Calculated properties

| Compound | Symmetry | Case | Method | Remark | Result |
|---|---|---|---|---|---|
| M-type TbTaO4 | - | oxygen-site chlorine, at (0.16, 0.29, 0.66), Wyckoff 8f, defect E_form minimized over allowed chemical potentials | r2SCAN with HSE06 band edges | further charges may be stable | formation energy with Fermi level in mid gap 1.19 eV |
| triclinic Hf$_7$ZrO$_{16}$ | P1 | vacancy on the O sublattice, site 1a at 0.19 0.55 0.4, in the growth that favours it most | r2SCAN with HSE06 band edges | further charges may be stable | formation energy with Fermi level in mid gap -0.35 eV |
| hexagonal Er$_3$CuSnS$_7$ | P6$_3$ | antisite Sn on the Er sublattice, in the growth that favours it most | r2SCAN with HSE06 band edges | - | formation energy with Fermi level in mid gap 0.48 eV |
| B82-Zr$_2$Al | - | dilute Sn impurity | DFT (r2SCAN) | it replaces Al; with a chemical potential of -1.16 eV for the replaced atom | heat of solution from its element -1.60 eV |
| chalcopyrite ZnSnP2 | I-42d | Zn migration by the vacancy mechanism, charge: 2, path: the easiest | r2SCAN on a learned potential's paths | - | migration barrier 1.82 eV |
| tetragonal BeZnGe$_2$As$_4$ | I-4 | substitutional Li impurity at the Zn site | hybrid DFT (HSE06) | - | transition level above valence band (0/-1) 0.03 eV; transition level below conduction band (0/-1) 1.28 eV |
| orthorhombic Ba$_4$MnTaO$_8$ | Cmmm | (010) slab, outermost layer Ba$_2$O$_2$, subsurface MnTaO$_4$ | r2SCAN+U | - | outer atoms move out from slab middle (Ba) -0.01 Å; outer atoms move out from slab middle (O) -0.02 Å |
| monoclinic HfO2 | P21/c | Sr on Hf's site next to a vacancy of O | hybrid DFT (HSE06) | the host may rearrange around Sr_Hf–v_O(+2); a lower state of Sr_Hf–v_O(+2) may be missing | net spin moment (charge +2) 0 μB |
| monoclinic Sn$_2$WO$_5$ | P2$_1$/c | - | r2SCAN+rVV10 | - | nearest neighbours (W–O) 1.73 Å; nearest neighbours (Sn–O) 2.12 Å |
| tetragonal CuHg$_2$AlS$_4$ | I-4 | substitutional Si impurity at the Al site | hybrid DFT (HSE06) | - | transition level above valence band (+1/0) 1.33 eV; transition level below conduction band (+1/0) 0.00 eV |
| monoclinic HfZrO$_4$ | Pc | W-Sc pair (W$_{\mathrm{Hf}}$–Sc$_{\mathrm{Hf}}$), an ordered alloy | DFT (r2SCAN) | - | metastable transition level above valence band (-2/-3) 4.24 eV |
| triclinic AgBi$_2$F$_{12}$ | P-1 | (001) slab, outermost layer F, subsurface F and BiF | r2SCAN+rVV10 | - | outer atoms move out from slab middle (F) 0.04 Å |
| monoclinic RbZn$_4$(BO$_3$)$_3$ | P2/c | vacancy on the O sublattice, site 4g at 0.04 0.25 0.89 | r2SCAN with HSE06 band edges | further charges may be stable | zero phonon line (hole capture at charge +1) 2.45 eV; relaxation energy (hole capture at charge +1) 2.18 eV |
| SrCu2S2 | Pnma | (210) surface, ending in S over S and Sr | DFT (r2SCAN) | - | tensile surface stress averaged over directions 0.0 N/m |
| Al12Si | Im-3 | (310) surface, ending in Al over 2 Al, Al and 2 Al | DFT (r2SCAN) | - | surface energy 0.9 J/m² |
| SrTiO3 | R-3c | N on O's site | r2SCAN with HSE06 band edges | further charges may be stable; By its imaginary polar vibration the perfect crystal would distort at 0 K, and these numbers are for the undistorted form | transition level above valence band (+3/+2) 1.13 eV; transition level below conduction band (+3/+2) 2.28 eV; transition level above valence band (+2/-1) 1.48 eV; transition level below conduction band (+2/-1) 1.92 eV |
| tetragonal Sc$_6$Ga$_2$CO | P4/mmm | (100) slab, outermost layer Sc$_4$CO, subsurface Sc$_2$Ga$_2$ and, on the other side, outermost layer Sc$_2$Ga$_2$, subsurface Sc$_4$CO | DFT (r2SCAN) | - | mean surface energy 1.39 J/m²; mean tensile surface stress averaged over directions 1.7 N/m |
| TaRhSn | F-43m | (110) surface, ending in TaRhSn over TaRhSn | DFT (r2SCAN) | - | surface energy 2.2 J/m² |
| tetragonal Ca$_4$Bi$_2$O | I4/mmm | (001) slab, outermost layer Ca, subsurface Bi | r2SCAN+rVV10 | - | calculated gap at face 1.00 eV |
| orthorhombic SrMgSn | Pnma | neutral vacancy on the Sr sublattice, Sr-rich | DFT (r2SCAN) | - | unrelaxed formation energy 2.77 eV; change of net moment 0.0 μB |
| layered perovskite Li$_2$La$_2$Ti$_3$O$_{10}$ | - | (001) slab, outermost layer half a layer of Li, subsurface O, from the bulk band edges | hybrid DFT (HSE06) | - | electron affinity 2.8 eV |
| rhombohedral NaLuS$_2$ | R-3m | vacancy on the Lu sublattice, in the growth that favours it most | r2SCAN with HSE06 band edges | further charges may be stable | formation energy with Fermi level at valence band top (charge +2) 1.84 eV; formation energy with Fermi level at valence band top (charge +1) 1.98 eV; formation energy with Fermi level at valence band top (charge 0) 3.74 eV; formation energy with Fermi level at valence band top (charge -1) 4.13 eV; formation energy with Fermi level at valence band top (charge -2) 5.18 eV; formation energy with Fermi level at valence band top (charge -3) 6.63 eV |
| Zr5FeSb3 | P63/mcm | (10-11) surface, ending in Zr over Fe (out of ZrFe) and Sb | DFT (r2SCAN) | - | work function 3.6 eV |
| tetragonal Be$_2$SnGeAs$_4$ | I-4 | substitutional C impurity at the As site | DD-RSH-CAM | - | transition level above valence band (0/-1) 0.03 eV; transition level below conduction band (0/-1) 1.27 eV |